Formula; Space group; System; Functional; Cell volume per atom [A^3/atom]
monoclinic Ca4PVS8; No. 12; -; DFT (PBE); 22
cubic LiHgP; No. 216; ε_biax = +3% in the (111) plane; DFT (LDA); 19